crystal; space group; functional; result
C10H14N2O4; P-1; r²SCAN+rVV10; "average C Bader charge 0.47 e; average H Bader charge 0.20 e; average O Bader charge -1.21 e; average N Bader charge -1.29 e"
Os2MgO6; P42/mnm; r2SCAN; "average Mg Bader charge 1.77 e; average Os Bader charge 2.39 e; average O Bader charge -1.09 e"
Sn2PbBr6; R-3m; r²SCAN+rVV10; "average Pb Bader charge 1.18 e; average Sn Bader charge 1.19 e; average Br Bader charge -0.59 e"
Al7Zn3Ag2; P2/m; r2SCAN; "average Ag Bader charge -1.02 e; average Zn Bader charge -0.35 e; average Al Bader charge 0.44 e"